At the HSE06 ΔSCF on r²SCAN+rVV10 geometries level, a surface Ti atom (bonded to 5 O, and to O of the adsorbate; 1.0 Å below the adsorbate-free surface's top heavy atom) beside the adsorbed product of the step MeOH → OMe* + H* (MeOH dissociates at a bond to H) on clean rutile TiO$_2$(110) (adsorbate coverage of 0.87 per nm²) (remark: the product may have lower forms; less sure, as electrons probably drifted into a level that the hole pulls down; less sure for a transition metal in a compound) shows a titanium 2p3/2 core-electron binding energy shift (ΔCEBE) from the same level in the substrate of 0.02 eV.